K₂Li₂O₄Pb [C2/m] / DFT-PBEsol / bulk modulus 63 GPa
GeO₃Sn [R3m] / MACE-MPA-0 (machine-learned potential) / energy of formation -1.40 eV/atom
Co4Si [I4/m], -1% uniaxial strain along [001] / DFT (r2SCAN) / density of states within about 0.2 eV of the Fermi level 0.730 states/eV per atom / spin polarisation near the Fermi level -53.38 % / largest spin moment on one atom 1.669 μB / energy relative to the unstrained cell 0.568 meV/atom / uniaxial stress, positive in tension -1.485 GPa
Au₂SSe₃SnZn [Cm] / evGW0@r2SCAN / calculated band gap 0.51 eV
CuMgPdSc [F4̄3m] / BEEF-vdW / energy of formation -0.51 eV/atom
BaS₃Zr [R3̄c] / hybrid DFT (HSE06) / energy of formation -2.04 eV/atom
CsI₆InRb₂ [R3] / hybrid DFT (HSE06) / calculated band gap 2.86 eV
In2Al2PSb3 [Pmm2] / DFT-PBEsol (remark: without LO-TO splitting) / top optical phonon 342 cm-1
ordered ZnSe₀.₂₅Te₀.₇₅ [P4/mmm] / SevenNet-0 (machine-learned potential) / energy of formation -0.25 eV/atom
AuCu₅Sn₂ [I4/mmm] / hybrid DFT (HSE06) / calculated band gap 0.00 eV
Cu₃Sn [P6₃/mmc], +1% biaxial strain in the (0001) plane / DFT (r2SCAN) / strain normal to the (0001) plane -0.804 %
Ga₂In₂SSe₂Te [Cm] / optPBE-vdW / mean electron mass 0.14 m_e